gas-phase protolysis YCp3 + HCl → YCp2Cl + CpH; r2SCAN-D4//ωB97X-D3(BJ) (remark: the same calculation in ωB97M-V missed its lab check on transition metals' reaction enthalpies); enthalpy of reaction at 298 K: -50.2 kJ mol⁻¹
gas-phase abstraction reaction of MoCl4 with GeH3 to give MoCl3 and GeH3Cl; CCSD(T)//ωB97X-D3(BJ) (remark: the same calculation in ωB97M-V missed its lab check on transition metals' reaction enthalpies); enthalpy of reaction at 298 K: -84.1 kJ mol⁻¹